First-principles data

When titanium orthosilicate (P63mc) is calculated with r²SCANh, the theoretical smallest valence-to-conduction band gap at the same k-point is 5.359 eV.